Simulation summary

formula & space group & system & theory & r2SCAN E$_{ads}$(H$_{2}$O, molecular) [eV] \\
\hline
C$_{2}$ScZr & No. 166 & (10$\bar{1}$4) facet & r2SCAN & -0.70 \\
In$_{3}$S$_{4}$ & No. 217 & (100) facet & r2SCAN & -0.54 \\
GeNiSb & No. 61 & (001) facet & r2SCAN & -0.28 \\
orthorhombic Co$_{2}$Si & - & (001) facet & r2SCAN & -0.59 \\
ScHf2Sb & I-4 & (110) surface & r2SCAN & -1.02 \\
AuCu$_{6}$ & No. 166 & (10$\bar{1}$7) facet & r2SCAN & -0.43 \\
NbTi$_{2}$Tl & No. 123 & (001) facet & r2SCAN & -0.86 \\
In$_{2}$LaNi$_{2}$ & No. 12 & (310) facet & r2SCAN & -0.72 \\
FeB-type GeZr & - & (210) facet & r2SCAN & -0.91 \\
Ca2Hg7 & P-3m1 & (0001) surface & r2SCAN & -0.25 \\
Cr$_{2}$Te$_{4}$V & No. 12 & (20$\bar{1}$) facet & r2SCAN & -0.64 \\
Ti3SbN & Cmcm & (130) surface & r2SCAN & -0.79 \\
BiInNb$_{6}$ & No. 200 & (100) facet & r2SCAN & -0.93 \\
NiTc$_{3}$ & No. 194 & (10$\bar{1}$0) facet & r2SCAN & -0.71 \\
Cu$_{2}$Ge$_{2}$Li$_{5}$ & No. 164 & (11$\bar{2}$0) facet & r2SCAN & -1.03 \\
Mo$_{2}$Ti$_{2}$V & No. 166 & (11$\bar{2}$0) facet & r2SCAN & -0.97 \\
InRhSb & No. 216 & (111) facet & r2SCAN & -0.27 \\
NbPtSi & Pnma & (210) surface & r2SCAN & -1.08 \\
BCo$_{6}$Ge$_{2}$ & No. 38 & (011) facet & r2SCAN & -0.57 \\
rock-salt CZr & - & (100) facet & r2SCAN & -0.67 \\
CrIr$_{4}$V$_{3}$ & No. 65 & (221) facet & r2SCAN & -0.91 \\
MgPdTe & No. 216 & (110) facet & r2SCAN & -0.96 \\
Ag$_{12}$Ba & No. 139 & (101) facet & r2SCAN & -0.74 \\
BiCuOTe & No. 129 & (100) facet & r2SCAN & -0.53 \\
Ti2BeSi2 & C2/m & (001) surface & r2SCAN & -0.64 \\
Heusler MnRu$_{2}$Si & No. 225 & (110) facet & r2SCAN & -0.54 \\
BiIn$_{4}$Te$_{2}$ & No. 141 & (103) facet & r2SCAN & -0.41 \\
DyGa$_{5}$Rh & No. 123 & (112) facet & r2SCAN & -0.87 \\
Ga$_{2}$Lu & No. 65 & (010) facet & r2SCAN & -0.92 \\
Ir$_{4}$Ni$_{5}$ & No. 139 & (301) facet & r2SCAN & -0.57 \\
Ge$_{2}$Zr & No. 63 & (010) facet & r2SCAN & -0.50 \\
Ta4Ru & R-3m & (11-20) surface & r2SCAN & -0.78 \\